Ti₃GeO₈ (space group Imm2) by MACE-MPA-0 (machine-learned potential) (remark: doubtful: the cell and its end members may not have kept one structure) => ΔE_mix vs. I4/mmm TiO₂ and I4/mmm GeO₂ 14.52 meV atom⁻¹